Simulation summary

## amorphous In-Ga-Zn oxide (In:Ga:Zn = 5:1:6), In atom (with a share of the trapped electrons; neighbours O at 2.15, 2.17, 2.18, 2.22 and 2.29 Å; nearest metal In at 2.94 Å; 1.89 Å from the defect) at an O vacancy with one H 2.5 Å away (charge -1; as H on metal; the missing O was bonded to 2 In and 2 Zn; the metals nearest to the vacant site are In at 1.6 Å, In at 1.9 Å, In at 2.5 Å, Zn at 2.5 Å and Zn at 2.8 Å)
r²SCAN results
remark: a learned potential made the glass; it may ionize in a larger cell; metals trap two of the electrons, and in HSE06 such forms are almost never as stable as charge +1; includes a lasting rearrangement of the glass
sphere-projected s population difference for the same atom (defective minus defect-free): 0.06

## In-Ga-Zn oxide (amorphous, 1:1:2 metal atomic ratio), Ga atom (with a share of the trapped electrons; neighbours O at 1.82, 1.87 and 1.91 Å; nearest metal Ga at 2.54 Å; 1.75 Å from the defect) at an O vacancy (charge 0; the missing O was bonded to 2 Ga and 1 Zn; nearest metals Ga at 1.5 Å, Ga at 1.7 Å, Zn at 2.0 Å, Zn at 3.5 Å and Ga at 3.6 Å)
r²SCAN results
remark: a learned potential made the glass
sphere-projected s population difference for the same atom (defective minus defect-free): 0.05